DFT results

Task: estimate the r2SCAN+rVV10 result for ferroelectric orthorhombic (Pca2_1) Hf$_{0.5}$Zr$_{0.5}$O$_{2}$ with 3.12% uncompensated oxygen vacancies (per O site) ((111) epitaxial film, biaxial strain of 0%, alloy modelled by one Hf$_{16}$Zr$_{16}$O$_{62}$ SQS, spatially uniform switching via a tetragonal structure).
Answer: transition-state volume per cation 33.41 Å³ and theoretical E$_{gap}$ (at the transition state) 1.36 eV

Q: What does r2SCAN+rVV10 give for Y,Nb-codoped polar orthorhombic HfO$_{2}$ (Pca2₁) with 6.25% Y and 6.25% Nb on the cation sites ((001) layer under equibiaxial strain of -2%, one Hf$_{28}$Y$_{2}$Nb$_{2}$O$_{64}$ special quasi-random cell, domain-wall-free switching through Pbcm with oxygen displaced across the cation layers)?
A: The transition-state volume per cation is 32.20 Å³ and the theoretical E$_{gap}$ (at the transition state) is 3.62 eV.

Task: estimate the r2SCAN+rVV10 result for layered hexagonal GaN co-doped with 12.5 cat% Sr and 12.5 cat% Sn, held flat (fully relaxed, single Ga$_{36}$Sr$_{6}$Sn$_{6}$N$_{48}$ SQS).
Answer: V/N$_{cation}$ 25.00 Å³ and c/a ratio 1.387

Task: estimate the r2SCAN+rVV10 result for wurtzite GaN with Zn on 16.7% of the cation sites and Hf on 16.7% of the cation sites ((0001) film at +2% biaxial strain, one quasi-random Ga32Zn8Hf8N48 cell, uniform polarization reversal through the layered hexagonal structure).
Answer: transition-state volume per cation 23.06 Å³, ratio of lattice constants c/a at the transition state 1.450 and theoretical E$_{gap}$ (at the transition state) 1.61 eV

Task: estimate the r2SCAN+rVV10 result for antipolar o-HfO$_{2}$ (Pbca) with 6.25% Y cation substitution compensated by 1.56% vacancies on the O sublattice (polar-phase (001) in-plane lattice, ε$_{∥}$ = +2%, this phase in its lowest-energy epitaxial orientation, single quasirandom Hf$_{30}$Y$_{2}$O$_{63}$ supercell).
Answer: V/N$_{cation}$ 33.98 Å³ and mean of the two in-plane normal stresses (positive in tension) 7.1 GPa

Task: estimate the r2SCAN+rVV10 result for antipolar orthorhombic (Pbca) Hf0.5Zr0.5O2 with Ba on 3.12% of the cation sites and compensating vacancies on 1.56% of the O sites (clamped to the polar phase's (111) plane at +2% biaxial strain, in its own lowest orientation, one quasi-random Zr16Hf15BaO63 cell).
Answer: V/N$_{cation}$ 34.60 Å³ and mean of the two in-plane normal stresses (positive in tension) 7.6 GPa

Task: estimate the r2SCAN+rVV10 result for w-AlN with 25% of the cation sites occupied by Mg and 25% by Zr (dopants in every other c-plane only) (Al$_{24}$Mg$_{12}$Zr$_{12}$N$_{48}$ cell relaxed to zero stress, P reversal in 48 f.u., lowest-energy path obtained with no constraints imposed).
Answer: transition-state volume per cation 23.52 Å³, ratio of lattice constants c/a at the transition state 1.333 and theoretical E$_{gap}$ (at the transition state) 2.33 eV

Task: estimate the r2SCAN+rVV10 result for In-substituted polar orthorhombic ZrO$_{2}$ with In on 6.25% of cation sites and 1.56% of the O sites vacant to compensate it ((001) film, 0% biaxial strain, one Zr$_{30}$In$_{2}$O$_{63}$ SQS, lowest-barrier unconstrained switching path found, 32 f.u.).
Answer: transition-state volume per cation 34.08 Å³ and theoretical E$_{gap}$ (at the transition state) 3.94 eV